Task: estimate the PET-OMat-S (machine-learned potential) result for Mg2O3Zn (P-3m1).
Answer: volume 9.8 Å³ per atom